First-principles data

Compound  Space group  System  Functional  Result
tetragonal Sc₇As₃  I4/mcm  -  DFT (r2SCAN)  formation energy -1.00 eV per atom
tetragonal Bi₈La₄Li₃  P4̄m2  -  r²SCAN+rVV10  density 8.58 g/cm³; energy above competing phases 40 meV/atom; cohesive energy 3.67 eV/atom; states at Fermi level 0.30 per eV per atom
tetragonal BiSrSe₂F  P4/nmm  -  HSE06+D3  computed band gap 0.91 eV
tetragonal MoZrO₄  I4₁/amd  -  DFT (r2SCAN)  net magnetic moment 0.00 μB per atom
monoclinic Ir₃Sr₄O₁₀  P2₁/c  -  DFT (r2SCAN)  shear modulus 42 GPa; Young's modulus 113 GPa
KU3O9  P6/mmm  -  DFT (r2SCAN)  swelling on filling with Li 4.1 %; mean voltage on filling with Li 2.57 V; mean binding energy of Li in the voids 2.57 eV; Li atoms taken up per formula unit 1; energy above rivals once filled with Li 65 meV per atom
Sc2Mn3Ir  C2/m  (010) surface  DFT (r2SCAN)  surface energy 1.86 J/m²
monoclinic Cu₅Ba₂Si₄  C2/m  (2 0 1̄) surface plane  RPBE  adsorption energy of N by RPBE -0.06 eV